{"compound": "TiRuO4(010)", "space_group": "Cmmm, #65", "system": "film thickness 6.7 Å", "method": "DFT (PBE)", "work function [eV]": 5.77}
{"compound": "IrPd", "space_group": "R-3m", "method": "r2SCAN meta-GGA", "density of states within about 0.2 eV of the Fermi level [states/eV per atom]": 1.202, "mean Fermi velocity [10⁵ m/s]": 4.815}
{"compound": "tuite (Ca3P2O8)", "experiment": "Ca3P2O8 (β (low-temperature form), R3c): formation enthalpy -984.9 kcal/mol (298 K)", "method": "DFT (PBEsol)", "formation energy [eV/atom]": -2.98}
{"compound": "ScGeBiTe4", "space_group": "R3m, #160", "system": "atomically thin sheet, 1L nanosheet", "method": "r2SCAN meta-GGA", "theoretical band gap [eV]": 1.04}
{"compound": "LiSrTiH6", "space_group": "F-43m", "system": "Zn substituting for Li, 1 in 4", "method": "revPBE", "net spin moment of the cell [μB]": 5, "largest spin moment on one atom [μB]": 0.683}
{"compound": "hexagonal close-packed zirconium(11-20)", "system": "film thickness 9.7 Å", "experiment": "Zr (α (hcp), P63/mmc): mean surface energy 1.9 J/m²", "method": "PW91", "remark": "doubtful: it includes the strain energy of another functional's geometry", "surface energy [J/m2]": 1.65}
{"compound": "Al6AsP2Sb3", "space_group": "P31m, #157", "method": "DFT (PBE)", "remark": "doubtful: the gap is so narrow that the bands may be inverted", "hole mass (harmonic mean over directions) [m_e]": 0.249}
{"compound": "chalcopyrite copper gallium selenide", "system": "neutral Cu-on-Se antisite defect (Cu(Se)), 32-atom supercell, referenced to the pure elements", "method": "DFT (PBE)", "formation energy [eV]": 2.79}
{"compound": "ScSbSe2Te", "space_group": "R3m", "method": "r2SCAN meta-GGA", "hole mass (harmonic mean over directions) [m_e]": 0.176}
{"compound": "B2 CoGa", "space_group": "Pm-3m", "system": "Cu substituting for Ga, 1 in 16", "method": "DFT (PBE)", "lattice constant a [Å]": 2.878, "mean distance from the doped site to its 8 nearest neighbours [Å]": 2.524, "change in volume per atom [%]": -0.452}
{"compound": "MgSiN2 (magnesium silicon nitride)", "space_group": "R-3m, #166", "system": "(11-20) face, film thickness 4.2 Å", "method": "r2SCAN meta-GGA", "ionization energy [eV]": 4.09}
{"compound": "SrAl2Si2", "space_group": "P-3m1, #164", "system": "Sn incorporated on the Al sublattice (Sn(Al)), 1 out of 12", "method": "DFT (PBE)", "density of states within about 0.4 eV of the Fermi level [states/eV per atom]": 0.161}